Simulation summary

clean GaAs(111)B-2×2, reaction AsH3(g) → AsH2* + H* (dissociative adsorption) at two atoms of one trimer (bare As and bare As), 1.66 nm² cell by r²SCAN+rVV10 => As-As distance at the transition state (a bond that the reaction forms) 3.16 Å, H-As distance at the transition state (a bond that the reaction forms) 2.31 Å, As-H distance at the transition state (a bond that the reaction breaks) 1.59 Å, lower bound on the transition state's imaginary frequency 194 cm-1